ordered Sc0.125Al0.875N (Cm, monoclinic), Ag_i, chemically ordered alloy by r²SCAN with HSE06 band edges (remark: a lower state may be missing; less sure for a partly filled d or f shell; the carriers may be the host's own; a charge may not be stable; the host's gap may be too narrow) -> (2+/+) thermodynamic transition level above the valence band edge 0.33 eV, (2+/+) thermodynamic transition level below the conduction band edge 5.02 eV
2H-AlN, Re_Al, total magnetization (μB): 1 for q = +3, 2 for q = +2 by DD-r²SCAN -> (3+/2+) thermodynamic transition level above the valence band edge 0.89 eV, (3+/2+) thermodynamic transition level below the conduction band edge 5.75 eV
HfZrO4 (Pc), F on O's site next to interstitial H, on the O site with 1 Hf + 2 Zr neighbours at a mean 2.11 Å, net spin 0 μB at charge 0 and 1 μB at charge -1 by DFT-HSE06 (remark: one charge is never the lowest (negative U)) -> (0/−) thermodynamic transition level above the valence band edge 5.19 eV, (0/−) thermodynamic transition level below the conduction band edge 0.42 eV
zinc-blende ZnS (F-43m, cubic), C_Zn by r²SCAN with HSE06 band edges (remark: a charge may not be stable; the host's gap may be too narrow) -> (−/2−) thermodynamic transition level above the valence band edge 3.26 eV, (−/2−) thermodynamic transition level below the conduction band edge 0.11 eV